With r2SCAN+rVV10, we obtain for a surface Al atom (bonded to 6 Ni and 2 Al, and to Cl of the adsorbate; 0.2 Å above the adsorbate-free surface's top heavy atom; one of 2 alike) beside intact adsorbed GaCl3 on clean (110) surface of NiAl (coverage 1.08 × 10¹⁴ cm⁻²) (remark: at best metastable, as a reacted form is lower) a distance from Al to its nearest bonded Ni neighbour of 2.50 Å, a d_max(Al–Ni) of 2.68 Å, a shortest Al–Al bond length of 2.89 Å, a longest Al–Al bond length of 2.90 Å and an interatomic distance of the Al-Cl bond (substrate to adsorbate) of 2.36 Å.